{"formula": "GaAu", "sg": "#194", "xc": "DFT (PBEsol)", "ab-plane ρ × λ [10⁻¹⁶ Ω m²]": 9.175, "ρ_0 × λ (∥ c) [10⁻¹⁶ Ω m²]": 10.21}
{"formula": "Ta2Ru3VN6", "sg": "P-6m2", "xc": "hybrid DFT (HSE06)", "calculated band gap E_g [eV]": 0.00}
{"formula": "ordered Al0.5In0.5Sc", "sg": "#47", "case": "in the unit cell of MgSc2In", "xc": "DFT (PBEsol)", "remark": "without LO-TO splitting", "highest optical phonon frequency at Γ [cm^-1]": 226}
{"formula": "CuPd3", "sg": "#194", "xc": "PET-MAD-S 1.6 (machine-learned potential)", "Voigt–Reuss–Hill shear modulus [GPa]": 43.70, "Hill Young's modulus E_H [GPa]": 120.8, "C11 [GPa]": 241.5, "C12 [GPa]": 149.6, "C13 [GPa]": 119.5, "C33 [GPa]": 271.6}